Computed values

r2SCAN+DMFT at 600 K with a fixed double counting gives Ni8Mn in I4/mmm, No. 139 (double counting: fixed, bands: r2scan, kelvin: 600) (remark: sensitive to the assumed scattering) a paramagnetic PF (DMFT, 600 K) of 2.3 μW/(cm K²).
Boltzmann equation in PET-MAD, on a structure that the potential relaxed and DFT didn't predicts that BiSbTe4 in P3m1, No. 156 (temperature: 300) has a ratio of coherences' conductivity κ_C to total lattice thermal conductivity at 300 K (Boltzmann equation, machine-learned force field) of 14.02 %, a fractional four-phonon scattering rate Γ_4/Γ_tot of heat-carrying phonons at 300 K from the Boltzmann transport equation (BTE) using an ML interatomic potential of 7.2 %, a phonon mean-free-path at a normalised accumulated thermal conductivity of 0.5 at 300 K (Peierls–Boltzmann equation, ML interatomic potential) of 19.4 nm, a lattice thermal conductivity κ_a at 300 K (Boltzmann transport, ML potential) of 2.02 W/(m·K), a MLIP-based phonon thermal conductivity in the b direction at 300 K from Boltzmann transport theory of 2.02 W/(m·K) and a κ_L,c(300 K) from MLIP + phonon BTE of 0.33 W/(m·K).
r2SCAN+rVV10 predicts that the (100) surface of Pd3P4S2 in Pbca has an ionization energy of 5.77 eV.
r²SCAN gives FeSc2 in I4/m, No. 87 (NM calculation) a mean atomic volume of 18.9 Å3/atom.